DFT results

| crystal | system | theory | remark | result |
|---|---|---|---|---|
| bulk GaP (F-43m) in which 3.12% of the phosphorus sites are occupied by germanium (impurity density 7.7×10²⁰ cm⁻³) | without spin-orbit coupling, periodic arrangement of neutral dopant atoms, undoped bulk r2SCAN cell dimensions | TASK on r2SCAN geometries | not checked against measurements | VBM position above EF 0.198 eV; energy difference between the conduction band edge and the Fermi level (Ec − EF) 2.401 eV |
| BAs (F-43m) at 6.25% Mg occupancy of the B site (2.3×10²¹ Mg atoms per cm³) | without spin-orbit coupling, periodic arrangement of neutral dopant atoms, undoped bulk r2SCAN cell dimensions | HSE06 on r2SCAN geometries | not checked against measurements | rigid-band Fermi energy measured downward from the valence band edge of the dopant-free host at matched hole density 0.592 eV; density of states at the Fermi energy for a rigid-band model of the pristine host with equal hole density 6.4e+21 per eV per cm³ |
| bulk AlAs (F-43m) in which 1.56% of the arsenic sites are occupied by carbon (impurity density 3.4×10²⁰ cm⁻³) | without spin-orbit coupling, periodic arrangement of neutral dopant atoms, undoped bulk r2SCAN cell dimensions | LAK on r2SCAN geometries | not checked against measurements | Fermi energy measured down from the top of the valence band in the dopant-free host with as many holes and a uniform neutralizing background 0.092 eV |
| bulk BAs (F-43m) in which 1.56% of the arsenic sites are occupied by silicon (impurity density 5.7×10²⁰ cm⁻³) | without spin-orbit coupling, periodic arrangement of neutral dopant atoms, undoped bulk r2SCAN cell dimensions | HSE06 on r2SCAN geometries | not checked against measurements | Fermi energy measured down from the top of the valence band in the dopant-free host with as many holes and a uniform neutralizing background 0.253 eV |
| bulk InSb (F-43m) in which 6.25% of the antimony sites are occupied by germanium (impurity density 9.0×10²⁰ cm⁻³) | periodic dopant array, charge state q = 0, cell fixed to the undoped r2SCAN+rVV10 lattice, no SOC | HSE06 on r2SCAN geometries | not checked against measurements | VBM position above EF 0.309 eV; energy difference between the conduction band edge and the Fermi level (Ec − EF) 0.540 eV |
| bulk GaSb (F-43m) in which 3.12% of the antimony sites are occupied by carbon (impurity density 5.5×10²⁰ cm⁻³) | periodic dopant array, charge state q = 0, cell fixed to the undoped r2SCAN+rVV10 lattice, no SOC | TASK on r2SCAN geometries | not checked against measurements | VBM position above EF 0.243 eV |
| AlAs (F-43m) at 6.25% Be occupancy of the Al site (1.4×10²¹ Be atoms per cm³) | without spin-orbit coupling, periodic arrangement of neutral dopant atoms, undoped bulk r2SCAN cell dimensions | TASK on r2SCAN geometries | not checked against measurements | Fermi energy measured down from the top of the valence band in the dopant-free host with as many holes and a uniform neutralizing background 0.231 eV |
| GaP (F-43m) at 6.25% C occupancy of the P site (1.5×10²¹ C atoms per cm³) | without spin-orbit coupling, periodic arrangement of neutral dopant atoms, undoped bulk r2SCAN cell dimensions | HSE06 on r2SCAN geometries | not checked against measurements | rigid-band Fermi energy measured downward from the valence band edge of the dopant-free host at matched hole density 0.341 eV; density of states at the Fermi energy for a rigid-band model of the pristine host with equal hole density 7.1e+21 per eV per cm³ |
| SiGe (F-43m) with Be on 6.25% of the Ge sites (1.5×10²¹ cm⁻³) | ordered alloy, periodic array of neutral dopants, at the undoped r2SCAN lattice, no spin-orbit coupling | HSE06 on r2SCAN geometries | not checked against measurements | rigid-band Fermi energy measured downward from the valence band edge of the dopant-free host at matched hole density 0.672 eV; density of states at the Fermi energy for a rigid-band model of the pristine host with equal hole density 7.6e+21 per eV per cm³ |
| 2H-stacked WS2 (P63/mmc) in which nitrogen substitutes for 1% of the sulfur atoms (impurity density 3.7×10²⁰ cm⁻³) | layered crystal in bulk form, neutral dopant superlattice, r2SCAN+rVV10 cell parameters of the undoped host, SOC excluded | r2SCAN on r2SCAN+rVV10 geometries | not checked against measurements | rigid-band Fermi energy measured downward from the valence band edge of the dopant-free host at matched hole density 0.268 eV; density of states at the Fermi energy for a rigid-band model of the pristine host with equal hole density 2.1e+21 per eV per cm³ |
| bulk GaP (F-43m) in which 3.12% of the gallium sites are occupied by cadmium (impurity density 7.7×10²⁰ cm⁻³) | without spin-orbit coupling, periodic arrangement of neutral dopant atoms, undoped bulk r2SCAN cell dimensions | LAK on r2SCAN geometries | not checked against measurements | Fermi energy measured down from the top of the valence band in the dopant-free host with as many holes and a uniform neutralizing background 0.207 eV |
| ZnSe (F-43m) with N on 6.25% of the Se sites (1.4×10²¹ cm⁻³) | periodic array of neutral dopants, at the undoped r2SCAN lattice, no spin-orbit coupling | LAK on r2SCAN geometries | not checked against measurements | VBM position above EF 0.201 eV; energy difference between the conduction band edge and the Fermi level (Ec − EF) 2.224 eV |
| Si3Ge (P-4m2) with B on 1.04% of the Si sites (3.8×10²⁰ cm⁻³) | ordered alloy, periodic array of neutral dopants, site beside 4 Si, at the undoped r2SCAN lattice, site symmetry -42m, no spin-orbit coupling | r²SCAN | not checked against measurements; another form is close in energy, and other methods may prefer it | Fermi energy measured down from the top of the valence band in the dopant-free host with as many holes and a uniform neutralizing background 0.187 eV |
| GaAs (F-43m) at 6.25% Ca occupancy of the Ga site (1.4×10²¹ Ca atoms per cm³) | without spin-orbit coupling, periodic arrangement of neutral dopant atoms, undoped bulk r2SCAN cell dimensions | TASK on r2SCAN geometries | not checked against measurements | Fermi energy measured down from the top of the valence band in the dopant-free host with as many holes and a uniform neutralizing background 0.362 eV |
| bulk BP (F-43m) in which 1.56% of the phosphorus sites are occupied by silicon (impurity density 6.7×10²⁰ cm⁻³) | without spin-orbit coupling, periodic arrangement of neutral dopant atoms, undoped bulk r2SCAN cell dimensions | LAK on r2SCAN geometries | not checked against measurements | VBM position above EF 0.217 eV; energy difference between the conduction band edge and the Fermi level (Ec − EF) 1.908 eV |
| heavily Cd-doped InAlP2 (P-4m2) with 6.25% substitution on the In sublattice (6.8×10²⁰ cm⁻³) | ordered alloy, periodically repeated neutral dopants, lattice constants fixed at the undoped r2SCAN values, no SOC | TASK on r2SCAN geometries | not checked against measurements | Fermi energy measured down from the top of the valence band in the dopant-free host with as many holes and a uniform neutralizing background 0.218 eV |
| InSb (F-43m) with Be on 6.25% of the In sites (9.0×10²⁰ cm⁻³) | periodic array of neutral dopants, at the undoped r2SCAN+rVV10 lattice, no spin-orbit coupling | TASK on r2SCAN geometries | not checked against measurements | Fermi energy measured down from the top of the valence band in the dopant-free host with as many holes and a uniform neutralizing background 0.322 eV |
| bulk GaAs (F-43m) in which 3.12% of the gallium sites are occupied by mercury (impurity density 6.9×10²⁰ cm⁻³) | without spin-orbit coupling, periodic arrangement of neutral dopant atoms, undoped bulk r2SCAN cell dimensions | LAK on r2SCAN geometries | not checked against measurements | rigid-band Fermi energy measured downward from the valence band edge of the dopant-free host at matched hole density 0.222 eV; density of states at the Fermi energy for a rigid-band model of the pristine host with equal hole density 4.9e+21 per eV per cm³ |
| bulk InSb (F-43m) in which 1.56% of the indium sites are occupied by cadmium (impurity density 2.3×10²⁰ cm⁻³) | periodic dopant array, charge state q = 0, cell fixed to the undoped r2SCAN+rVV10 lattice, no SOC | TASK on r2SCAN geometries | not checked against measurements | Fermi energy measured down from the top of the valence band in the dopant-free host with as many holes and a uniform neutralizing background 0.134 eV |
| HfS2 in space group P-3m1 doped to 3.1×10²⁰ cm⁻³ with N on the S sublattice (1.04% of sites) | layered crystal in bulk form, neutral dopant superlattice, r2SCAN+rVV10 cell parameters of the undoped host, SOC excluded | LAK on r2SCAN+rVV10 geometries | not checked against measurements | Fermi energy measured down from the top of the valence band in the dopant-free host with as many holes and a uniform neutralizing background 0.063 eV |
| 2H-MoSe2 (P63/mmc) with Ti on 4.17% of the Mo sites (6.7×10²⁰ cm⁻³) | bulk layered crystal, periodic array of neutral dopants, at the undoped r2SCAN+rVV10 lattice, no spin-orbit coupling | LAK on r2SCAN+rVV10 geometries | not checked against measurements; the sampled k-points may miss some valleys | Fermi energy measured down from the top of the valence band in the dopant-free host with as many holes and a uniform neutralizing background 0.407 eV |
| bulk ZnTe (F-43m) in which 1.56% of the tellurium sites are occupied by arsenic (impurity density 2.8×10²⁰ cm⁻³) | periodic dopant array, charge state q = 0, cell fixed to the undoped r2SCAN+rVV10 lattice, no SOC | LAK on r2SCAN geometries | not checked against measurements | Fermi energy measured down from the top of the valence band in the dopant-free host with as many holes and a uniform neutralizing background 0.102 eV |
| bulk CdTe (F-43m) in which 6.25% of the tellurium sites are occupied by arsenic (impurity density 9.0×10²⁰ cm⁻³) | periodic dopant array, charge state q = 0, cell fixed to the undoped r2SCAN+rVV10 lattice, no SOC | HSE06 on r2SCAN geometries | not checked against measurements | Fermi energy measured down from the top of the valence band in the dopant-free host with as many holes and a uniform neutralizing background 0.209 eV |
| AlSb (F-43m) with Mg on 3.12% of the Al sites (5.4×10²⁰ cm⁻³) | periodic array of neutral dopants, at the undoped r2SCAN+rVV10 lattice, no spin-orbit coupling | r²SCAN | not checked against measurements | Fermi energy measured down from the top of the valence band in the dopant-free host with as many holes and a uniform neutralizing background 0.174 eV |
| bulk AlAs (F-43m) in which 3.12% of the arsenic sites are occupied by carbon (impurity density 6.8×10²⁰ cm⁻³) | without spin-orbit coupling, periodic arrangement of neutral dopant atoms, undoped bulk r2SCAN cell dimensions | HSE06 on r2SCAN geometries | not checked against measurements | rigid-band Fermi energy measured downward from the valence band edge of the dopant-free host at matched hole density 0.150 eV; density of states at the Fermi energy for a rigid-band model of the pristine host with equal hole density 6.7e+21 per eV per cm³ |
| InSb (F-43m) with Zn on 1.56% of the In sites (2.3×10²⁰ cm⁻³) | periodic array of neutral dopants, at the undoped r2SCAN+rVV10 lattice, no spin-orbit coupling | LAK on r2SCAN geometries | not checked against measurements | Fermi energy measured down from the top of the valence band in the dopant-free host with as many holes and a uniform neutralizing background 0.126 eV |
| bulk SiGe (F-43m) in which 3.12% of the germanium sites are occupied by cadmium (impurity density 7.3×10²⁰ cm⁻³) | ordered alloy, periodically repeated neutral dopants, lattice constants fixed at the undoped r2SCAN values, no SOC | TASK on r2SCAN geometries | not checked against measurements | Fermi energy measured down from the top of the valence band in the dopant-free host with as many holes and a uniform neutralizing background 0.498 eV |
| bulk InAs (F-43m) in which 1.56% of the indium sites are occupied by mercury (impurity density 2.8×10²⁰ cm⁻³) | periodic dopant array, charge state q = 0, cell fixed to the undoped r2SCAN+rVV10 lattice, no SOC | LAK on r2SCAN geometries | not checked against measurements | VBM position above EF 0.106 eV; energy difference between the conduction band edge and the Fermi level (Ec − EF) 0.632 eV |